Computed values

RbAgZrSeS₂ (space group Cmcm) by r2SCAN+rVV10 => magnetic moment 0.00 μB per atom
niobium sulfide NbS₂ (space group I4/mcm) by r2SCAN => density 3.71 g/cm³, energy above competing phases 193 meV/atom, cohesive energy 5.13 eV/atom; vs measured: NbS2 (phase not stated): density 4.4 g/cm³, cohesive energy 5.68 eV per atom
intermetallic Rh₂Ir₂Cu (space group R3̄m) by r2SCAN => formation energy 0.01 eV per atom
Sr₇Mg₅Si₈O₂₈ (space group P1) by MS2 => magnetic moment 0.00 μB per atom
thorium telluride ThTe₂ (space group P6̄2m) by r2SCAN+rVV10 => formation energy -1.43 eV per atom
cadmium beryllium telluride CdBeTe₂ (space group Pca2₁), antimony incorporated on the tellurium sublattice by the study of a defect (r2SCAN+rVV10, along one configuration coordinate) => defect's Huang-Rhys factor 7.5, room-temperature width of the acceptor's emission band 0.26 eV
Cs3Cu3P2 (space group R-3m) by r2SCAN => volume 28.9 Å³ per atom
erbium bismuth sulfide ErBiS₃ (space group Pnma) by r2SCAN+rVV10 => formation energy -1.41 eV per atom
sodium hafnium telluride Na₂HfTe₃ (space group C2/m) by r2SCAN+rVV10 => density 5.76 g/cm³, energy above competing phases -50 meV/atom, cohesive energy 3.84 eV/atom
O1-CoO₂ (space group P3̄m1) by r2SCAN+U+rVV10 => exfoliation energy 22.5 meV/Å²
K₂GeO₃ (space group Cmc2₁) by HSE06 => magnetic moment 0.00 μB per atom
NdCu₃Se₂S (space group Pnma) by HSE06+D3 (remark: 4f levels left out) => theoretical band gap 1.51 eV
magnesium thallium arsenide MgTlAs (space group P4/nmm) by HSE06 => theoretical band gap 0.26 eV
Ba₃Ta₆Si₄O₂₆ (space group P6̄2m) by HSE06 => theoretical least direct gap 4.65 eV
potassium platinum zinc carbide K₂Pt₂Zn₃C₆ (space group P3̄m1) by r2SCAN+rVV10 => volume 16.7 Å³ per atom
HfZrSe4 (space group C2/c) by HSE06 => theoretical least direct gap 1.11 eV
Na₅Mg₁₀In₄GaTe₂₀ (space group Pmn2₁) by the study of doping limits (r2SCAN+rVV10, against HSE06's band edges) => p-type doping limit above the valence-band top 1.13 eV
scandium niobium carbide Sc₄Nb₂C₅ (space group P3̄m1) by r2SCAN (remark: the magnetic order is undecided) => magnetic moment 0.04 μB per atom
TlAl₇P₈S₃₂ (space group I4̄), (1 0 0) surface by r2SCAN+rVV10 => semilocal ionisation energy 6.98 eV, semilocal electron affinity 4.65 eV
tantalum vanadium sulfide Ta₃V₁₀S₂₄ (space group Cm) by r2SCAN => shear modulus 33 GPa, Young's modulus 78 GPa
Ta28HgTe4Se4 (space group I4/mmm) by r2SCAN+rVV10 => bulk modulus 88 GPa
SrSn₃(PO₄)₄ (space group P2₁) by PBEsol => shear modulus 38 GPa, Young's modulus 92 GPa
WMoTe4 (space group Pmmn) by r2SCAN+rVV10 => magnetic moment 0.00 μB per atom
half-Heusler MgNiBi, (1 1 1) surface by RPBE => adsorption energy of H by RPBE -0.48 eV
PbMg7PdSn15O40 (space group Pm) by HSE06 => theoretical band gap 1.80 eV
intermetallic Tb₂Ni₂Zn (space group Immm), (0 1 3) surface, spin-paired calculation by r2SCAN => surface energy 1.34 J/m²
barium telluride BaTe (space group P6₃/mmc) by r2SCAN+rVV10 => density 5.10 g/cm³, energy above competing phases 40 meV/atom, cohesive energy 4.44 eV/atom; vs measured: BaTe (Fm-3m): cohesive energy 707 kJ/mol (heats of formation); BaTe (phase not stated): density 5.13 g/cm³ (cubic)
BeAl2O4 (space group Fd-3m), (210) surface by r2SCAN => surface energy 2.06 J/m²
intermetallic Ir₃Sn₇ (space group Im3̄m) by LDA => formation energy -0.29 eV per atom
manganese phosphide Mn₃P (space group I4̄), (0 0 1) surface by r2SCAN => surface energy 1.49 J/m²
WPt4 (space group I4/m) by r2SCAN => volume 15.2 Å³ per atom
molybdenum zinc phosphide Mo₆ZnP (space group Pm3̄) by r2SCAN => theoretical band gap 0.00 eV